First-principles data

According to SevenNet-0 (machine-learned potential), magnesium antimonate in P-421m (in the MgBi2O6 lattice) has a bulk modulus K of 65 GPa.

According to GFN1-xTB (tight binding), Be4CdTe5 in I-4m2 has a bulk modulus K of 76 GPa.